Computed values

* LuMg2TaN4 [C2]: DFT-r2SCAN calculated bandgap energy 0.82 eV